aminated m-HfO2(001) (3.8 bridging NH2, 3.8 bridging OH per nm²) with adsorbed HfCl4, molecular adsorption, coverage 0.95 nm⁻² by r²SCAN+rVV10 (remark: the surface is metastable, as it has a lower form) -> shortest bond from adsorbate Cl to surface Hf 2.89 Å, shortest bond from adsorbate Hf to surface N 2.59 Å, shortest bond from adsorbate Hf to surface O 2.05 Å, shortest H-bond distance r(H···Cl), surface N-H donor 2.28 Å, largest Hf-Cl bond length change upon adsorption 0.184 Å